Computed values

Compound; Symmetry; Case; Functional; Remark; Result
C; Fd-3m; N on C's site next to interstitial H, charge +1, spin 1/2, about C3v symmetry, nucleus: H with 1 N at 1.07 Å and 1 C at 1.20 Å, part of the defect, 1.2 Å from the atom with the most spin; PBEsol on HSE06 geometries; -; "¹H isotropic hyperfine coupling constant 19.1 MHz; axial component b of the ¹H hyperfine tensor (with A∥ = a + 2b) 62.2 MHz; local spin population from Voronoi analysis 0.126 electrons"
otherwise H-covered Si(001)-2×1; -; "reaction SnH2* → Sn* + H2(g) (elimination from an adsorbed fragment; the group's H leaves with one of its own H atoms) bridging neighbouring atoms of two dimers in one row (Si and Si), 2.36 nm² cell"; r²SCAN+rVV10; its k-points omit Γ, so the gap may be too wide; E_LUMO − E_vac of the slab after reaction, with any gaseous byproduct removed -3.73 eV
Al2O3; -; Al PKA, α-Al2O3 structure type, 6 coordinating O atoms, supercell of 190 atoms at 0 K, launched along [1 -0.12 -0.88 -0.05] with 81 eV of kinetic energy, 38° from the vector to a coordinating atom, Al atom 2.7 Å ahead lying 0.8 Å off the recoil line, individual trajectory; RPBE on r²SCAN geometries; not checked against measurements; highest potential energy of any trajectory frame, referenced to the ideal crystal 54.88 eV
alpha-quartz SiO2; -; Cd-for-Si substitution (Cd_Si), net spin moment: 4 μB for charge +2, 3 μB for charge +1, metastable defect configuration for charge +1; DD-r²SCAN; "the same atoms are lower as another defect; the spin is unsure; such barriers missed their lab check, and real ones can be far lower"; "classical barrier for hole capture at charge state +1 (configuration-coordinate diagram) 0.06 eV; non-radiative hole-capture barrier by Marcus theory, starting from charge state +1 0.04 eV"